compound & system & method & shortest Sn_ads–Co_surf bond distance [Å] \\
\hline
adsorbed SnCl$_{4}$ on bare Co(0001) & coverage 1.19 per nm², reacted: split into Sn (on Co) and 4 × Cl (on Co), 4 Sn-Cl bonds opened & rev-vdW-DF2 & 2.53 \\